Calculated properties

When O vacancy with added H near the amorphous SiO₂/amorphous InGaZnO₄ interface (5.6 Å into the amorphous SiO2 from interface 2) is calculated with HISS (remark: one site in one model; one charge is only metastable; the same calculation in HSE06 missed its lab check), the ε(+1/0) − E_VBM, a-InGaZnO₄ is 4.32 eV.